DFT results

When MgB2GeO6 in R-3 is calculated with HSE06, the computed band gap is 6.67 eV.
We ran MACE-MPA-0 (machine-learned potential) on Hf4Pd2AgAu5 in I4mm (ordering with I4mm symmetry, 10% of pairs unlike) and found that its energy of formation is -0.61 eV per atom.
We ran PBEsol+DMFT on TiCr2AlC2 in P63/mmc (uniaxial [0001] strain of +2%, laterally clamped) and found that its largest lasting moment of a d shell in the paramagnet is 0.602 μB, its largest instantaneous moment of a d shell is 2.002 μB and its mass enhancement of the quasiparticles is 1.581.
When BaLa5Te8 in I-4 is calculated with r2SCAN, the bulk modulus is 48 GPa.